DFT results

- Ge₃La₂PdRh₄ (P-4m2, #115): r²SCAN La 5d projected DOS at the Fermi level (states/eV per La atom) 0.45, La 4f projected DOS at the Fermi level (states/eV per La atom) 0.070, Rh 4d projected DOS at the Fermi level (states/eV per Rh atom) 0.39, Pd 4d projected DOS at the Fermi level (states/eV per Pd atom) 0.38, Ge 4s projected DOS at the Fermi level (states/eV per Ge atom) 0.051, Ge 4p projected DOS at the Fermi level (states/eV per Ge atom) 0.32
- B₂Hf₂Mo (P4/mbm, #127): r²SCAN Hf 5d projected DOS at the Fermi level (states/eV per Hf atom) 0.37, Mo 4d projected DOS at the Fermi level (states/eV per Mo atom) 1.00, B 2p projected DOS at the Fermi level (states/eV per B atom) 0.18
- LaV4Fe8 (I4/mmm): r²SCAN La 5d projected DOS at the Fermi level (states/eV per La atom) 0.38, La 4f projected DOS at the Fermi level (states/eV per La atom) 0.037, V 3d projected DOS at the Fermi level (states/eV per V atom) 0.59, Fe 3d projected DOS at the Fermi level (states/eV per Fe atom) 0.27
- Au₂Cu₆Mn (C2/m, #12): r²SCAN Mn 3d projected DOS at the Fermi level (states/eV per Mn atom) 0.37, Cu 3d projected DOS at the Fermi level (states/eV per Cu atom) 0.10, Au 5d projected DOS at the Fermi level (states/eV per Au atom) 0.077
- RhSi₃Sr₂ (Fmmm, #69): r²SCAN Sr 4d projected DOS at the Fermi level (states/eV per Sr atom) 0.33, Rh 4d projected DOS at the Fermi level (states/eV per Rh atom) 0.71, Si 3p projected DOS at the Fermi level (states/eV per Si atom) 0.45
- FeGa₂SrZn (P4/mmm, #123): r²SCAN Sr 4d projected DOS at the Fermi level (states/eV per Sr atom) 0.28, Fe 3d projected DOS at the Fermi level (states/eV per Fe atom) 0.092, Zn 3d projected DOS at the Fermi level (states/eV per Zn atom) 0.004, Ga 4s projected DOS at the Fermi level (states/eV per Ga atom) 0.004, Ga 4p projected DOS at the Fermi level (states/eV per Ga atom) 0.086
- BaRuY₃ (P6₃/mmc, #194): r²SCAN Ba 5d projected DOS at the Fermi level (states/eV per Ba atom) 0.91, Y 4d projected DOS at the Fermi level (states/eV per Y atom) 0.73, Ru 4d projected DOS at the Fermi level (states/eV per Ru atom) 0.24
- Ni₆ZnZr₂ (P-3m1, #164): r²SCAN Zr 4d projected DOS at the Fermi level (states/eV per Zr atom) 0.68, Ni 3d projected DOS at the Fermi level (states/eV per Ni atom) 0.43, Zn 3d projected DOS at the Fermi level (states/eV per Zn atom) 0.023
- CaCo4As2 (P42/mnm): r²SCAN Ca 3d projected DOS at the Fermi level (states/eV per Ca atom) 0.18, Co 3d projected DOS at the Fermi level (states/eV per Co atom) 0.93, As 4s projected DOS at the Fermi level (states/eV per As atom) 0.020, As 4p projected DOS at the Fermi level (states/eV per As atom) 0.35
- InRh₆Y₁₂ (Im-3, #204): r²SCAN Y 4d projected DOS at the Fermi level (states/eV per Y atom) 0.60, Rh 4d projected DOS at the Fermi level (states/eV per Rh atom) 0.37, In 5s projected DOS at the Fermi level (states/eV per In atom) 0.013, In 5p projected DOS at the Fermi level (states/eV per In atom) 1.10
- Ag₃AuIn (Pnma, #62): r²SCAN Ag 4d projected DOS at the Fermi level (states/eV per Ag atom) 0.051, Au 5d projected DOS at the Fermi level (states/eV per Au atom) 0.082, In 5s projected DOS at the Fermi level (states/eV per In atom) 0.16, In 5p projected DOS at the Fermi level (states/eV per In atom) 0.47
- Mg₃Pd₂PtSc₃ (P-62m, #189): r²SCAN Sc 3d projected DOS at the Fermi level (states/eV per Sc atom) 1.17, Pd 4d projected DOS at the Fermi level (states/eV per Pd atom) 0.11, Pt 5d projected DOS at the Fermi level (states/eV per Pt atom) 0.12